Computed values

orthorhombic MgCd2Se3 (magnesium cadmium selenide) (space group Imm2, orthorhombic)
functional: r²SCAN+rVV10
net magnetization: 0.00 Bohr magnetons per atom

rhombohedral MnSi2Te4 (space group R-3m, rhombohedral)
functional: r²SCAN+rVV10
net magnetization: 0.00 Bohr magnetons per atom

La3CoSn7 (space group Amm2)
functional: r²SCAN+rVV10
net magnetization: 0.00 Bohr magnetons per atom

monoclinic Cu12PtO4(PO4)3 (space group Cm, monoclinic)
functional: DFT-r2SCAN
remark: the magnetic order is undecided
net magnetization: 0.03 Bohr magnetons per atom

triclinic Bi8IrSi7O28 (space group P1, triclinic)
functional: DFT-r2SCAN
net magnetization: 0.00 Bohr magnetons per atom

cubic Ni21Sn2P6 (nickel tin phosphide) (space group Fm-3m, cubic)
functional: DFT-r2SCAN
net magnetization: 0.00 Bohr magnetons per atom

tetragonal Ni5B3 (nickel boride) (space group I4/mcm, tetragonal)
functional: DFT-r2SCAN
net magnetization: 0.00 Bohr magnetons per atom

tetradymite-type Sb2Te2Se (space group R-3m)
functional: r²SCAN+D4
net magnetization: 0.00 Bohr magnetons per atom

monoclinic nickel(III) oxide hydroxide (space group Cm, monoclinic)
functional: r²SCAN+U+rVV10
net magnetization: 0.25 Bohr magnetons per atom

orthorhombic Mo2Be3B2 (molybdenum beryllium boride) (space group Cmmm, orthorhombic)
functional: DFT-r2SCAN
net magnetization: 0.08 Bohr magnetons per atom

monoclinic Ti4CN (space group P2_1/c, monoclinic)
functional: DFT-r2SCAN
net magnetization: 0.00 Bohr magnetons per atom

Sr3Zn4Ge4 (space group Immm)
functional: r²SCAN+rVV10
net magnetization: 0.00 Bohr magnetons per atom

ScTiN2 (space group I41/amd)
functional: DFT-r2SCAN
net magnetization: 0.00 Bohr magnetons per atom

triclinic Al24TiB7N32 (space group P1, triclinic)
functional: DFT-r2SCAN
remark: the magnetic order is undecided
net magnetization: 0.02 Bohr magnetons per atom

tetragonal Ba7In3O2 (barium indium oxide) (space group I4/mmm, tetragonal)
functional: DFT-r2SCAN
net magnetization: 0.00 Bohr magnetons per atom

Hf2S (space group C2/m)
functional: DFT-r2SCAN
net magnetization: 0.00 Bohr magnetons per atom